{"compound": "Na3CoAsO7C", "space_group": "#4", "method": "r2SCAN+U", "mean atoms-in-molecules (AIM) charge on Na [e]": 0.89, "mean atoms-in-molecules (AIM) charge on Co [e]": 1.44, "mean atoms-in-molecules (AIM) charge on C [e]": 2.34, "mean atoms-in-molecules (AIM) charge on As [e]": 2.80, "mean atoms-in-molecules (AIM) charge on O [e]": -1.32}
{"compound": "Y8As3PSe4", "space_group": "#166", "method": "r²SCAN", "mean atoms-in-molecules (AIM) charge on Y [e]": 1.77, "mean atoms-in-molecules (AIM) charge on As [e]": -1.98, "mean atoms-in-molecules (AIM) charge on P [e]": -2.09, "mean atoms-in-molecules (AIM) charge on Se [e]": -1.54}
{"compound": "Ag5BiTe4", "space_group": "Pmmn", "method": "r2SCAN+rVV10", "mean atoms-in-molecules (AIM) charge on Ag [e]": 0.16, "mean atoms-in-molecules (AIM) charge on Bi [e]": 0.79, "mean atoms-in-molecules (AIM) charge on Te [e]": -0.40}
{"compound": "MnRuP", "space_group": "P-62m", "method": "r²SCAN", "mean atoms-in-molecules (AIM) charge on Mn [e]": 0.97, "mean atoms-in-molecules (AIM) charge on Ru [e]": -0.24, "mean atoms-in-molecules (AIM) charge on P [e]": -0.73}